Computed values

We ran optPBE-vdW on Zn4AgAu3 (11-20) [R-3m, no. 166] (t_film = 6.6 Å) (remark: doubtful: it includes the strain energy of another functional's geometry) and found that its surface energy is 0.76 J/m2.